First-principles data

## MnP-type PdSi [Pnma], -1.2% biaxial strain in the (100) plane
DFT-r2SCAN results
remark: without LO-TO splitting
highest zone-center phonon frequency: 385 cm-1